{"formula": "Fe2Pd3CuAl6", "sg": "P4/mmm, no. 123", "case": "(113) slab", "xc": "DFT (r2SCAN)", "surface energy [J/m2]": 1.54}
{"formula": "LiBO2", "sg": "I-42d, no. 122", "xc": "DFT (r2SCAN)", "formation energy [eV/atom]": -2.56, "experiment": "LiBO2 (P21/c): formation enthalpy = -1019.2 kJ/mol (298.15 K)"}
{"formula": "BeMnO2", "sg": "Pna21, no. 33", "case": "double counting: following, bands: pbesol, kelvin: 600", "xc": "PBEsol+DMFT at 600 K with no U on the anions, paramagnetic", "paramagnet's gap by DMFT [eV]": 2.4, "paramagnet's largest lasting local moment along one axis by DMFT [μB]": 4.75, "largest instantaneous local moment along one axis by DMFT [μB]": 4.77}
{"formula": "CoPdGe", "sg": "Cmcm, no. 63", "xc": "DFT-PBEsol", "density [g/cm³]": 9.97, "energy above competing phases [meV/atom]": 135, "states at Fermi level [per eV per atom]": 0.73}
{"formula": "GeRu2O5", "sg": "C2/c", "xc": "DFT (r2SCAN)", "formation energy [eV/atom]": -1.24}
{"formula": "Zr6MnBi2", "sg": "P-62m, no. 189", "case": "double counting: fixed, bands: pbesol, kelvin: 600", "xc": "PBEsol+DMFT at 600 K with a fixed double counting", "magnetic ions' share of the states at the poorer edge of the gap by DMFT, taken as 0 if there is no gap or a wide band sets it [%]": 0.00}
{"formula": "LaCoInO5", "sg": "Pmmm, no. 47", "xc": "r²SCAN+U", "computed band gap [eV]": 0.00}
{"formula": "CdZnB2As4", "sg": "I-42m", "xc": "r²SCAN+rVV10", "density [g/cm³]": 5.78, "energy above competing phases [meV/atom]": 204, "cohesive energy [eV/atom]": 3.46, "states at Fermi level [per eV per atom]": 0.17}
{"formula": "Cu2TiO4", "sg": "P-1, no. 2", "xc": "r²SCAN+U+rVV10", "net magnetic moment [μB/atom]": 0.00}
{"formula": "Li2CoCrO4", "sg": "R-3m", "xc": "r²SCAN+U", "density [g/cm³]": 4.71, "energy above competing phases [meV/atom]": 6}
{"formula": "Ta2PtSn3", "sg": "Cmcm, no. 63", "xc": "DFT (r2SCAN)", "net magnetic moment [μB/atom]": 0.00}
{"formula": "NiPd5", "sg": "P-3m1, no. 164", "xc": "DFT (r2SCAN)", "net magnetic moment [μB/atom]": 0.46}